Calculated properties

FeSmSi (P4/nmm, #129) / r2SCAN meta-GGA (remark: 4f moments left out) / d ln M/d ln V: 0.84 / bulk modulus −V(∂P/∂V): 85.2 GPa